Simulation summary

formula  system  functional  remark  result
amorphous gallium zinc oxide with an atomic Ga:Zn ratio of 1:5  Zn atom (bonded to 4 O; 3.31 Å from the defect) at interstitial H (charge -1; as H on metal; nearest metals Zn at 1.6 Å, Zn at 2.7 Å, Zn at 2.8 Å, Zn at 3.0 Å and Zn at 3.2 Å)  DFT-r2SCAN  such values missed their lab check; a learned potential made the glass; usually not the lowest form at this charge; includes a lasting rearrangement of the glass  ⁶⁷Zn C_Q -21.2 MHz; ηQ 0.24
P42/nmc tetragonal ZrO2 containing 3.12% silicon on the metal sites  stress-free, one quasi-random Zr31SiO64 cell  DFT-HSE06  not checked against measurements  tr(ε∞)/3 4.70